Computed values

W (wolfram) (Im3̄m), chromium replacing tungsten at the 71-degree mixed (1/2)⟨111⟩ dislocation, 1/2⟨111⟩(110) slip system, dislocation line along ⟨111⟩, one defect every 8.2 Å along the dislocation by RPBE on PBEsol geometries (remark: the same calculation in r2SCAN missed its lab check) → binding energy to the dislocation (positive if they attract) 0.85 eV
AlN (aluminium nitride) (P6₃mc), substitutional S on the N site at a perfect basal ⟨a⟩ screw dislocation, Burgers vector 1/3⟨11-20⟩, line along ⟨11-20⟩, core structure: shuffle set, in the middle of a six-membered ring, one defect per 12.4 Å of line by HSE06 on r2SCAN geometries (remark: the same calculation in r2SCAN missed its lab check in Si) → binding energy to the dislocation (positive if they attract, Fermi level 0.27 eV above the valence band) 1.23 eV, binding energy to the dislocation (positive if they attract, Fermi level 5.28 eV above the valence band) 2.68 eV
Ta (Im-3m), interstitial S at the 1/2⟨111⟩ screw dislocation, Burgers vector 1/2⟨111⟩, line along ⟨111⟩, one defect per 8.5 Å of line by r2SCAN on PBEsol geometries (remark: this method missed its lab check) → binding energy to the dislocation (positive if they attract) 0.75 eV
ZnSe (zinc monoselenide) (F4̄3m), In_Zn at the Zn core of the 30° Shockley partial dislocation, Burgers vector 1/6⟨112⟩, line along ⟨110⟩, glide plane (111), core structure: glide set, unreconstructed, one defect per 16.0 Å of line by r²SCAN (remark: this method missed its lab check in Si; only the best place tried, as it's hardly bound or is repelled; includes the potential of a charged line, which depends on the cell) → binding energy to the dislocation (positive if they attract, Fermi level at mid-gap, charge -1 at the core and +1 in the bulk) 0.01 eV